Calculated properties

Compound & Space group & Case & Theory & Remark & Ordinary low-field Hall coefficient R$_H$ for B ∥ a at 295 K (negative for electrons) [×10⁻¹⁰ m³/C] & Ordinary Hall coefficient R$_0$ in the low-field limit (T = 295 K, H ∥ c, negative for electrons) [×10⁻¹⁰ m³/C] & low-field ordinary Hall constant at 295 K, averaged over field directions (positive if hole-like) [×10⁻¹⁰ m³/C] \\
\hline
Rh$_3$Se$_8$ & R-3, rhombohedral & structure optimized with r2SCAN & PBEsol + Boltzmann transport with a constant mean free path & the same calculation in r2SCAN missed its lab check; so anisotropic that a polycrystal's value can lie far from the mean & -16.6 & -12.1 & -15.1 \\